Nb–Ir pair (neutral atoms, isolated), state: lowest found, ratio: interaction energy / unscreened nuclear repulsion energy by scalar-relativistic r²SCAN (remark: not checked against measurements) → φ(r = 0.8 Å) 0.0115, φ(r = 0.9 Å) 0.00763, φ(r = 1 Å) 0.00506
an isolated pair of neutral Se and I atoms, lowest electronic state found, the interaction energy over the bare nuclei's repulsion by scalar-relativistic r²SCAN (remark: not checked against measurements) → φ(r = 2.2 Å) -0.000150, φ(r = 2.4 Å) -0.000219